First-principles data

| Formula | Symmetry | System | Method | Result |
|---|---|---|---|---|
| KNaMg2Bi2 | P4mm | - | B1WC | calculated energy band gap 0.89 eV |
| As$_2$S$_2$Se | No. 14 | 2D sheet, thickness of 2 layers | HSE06+D3 | cleavage energy 0.22 J/m^2 |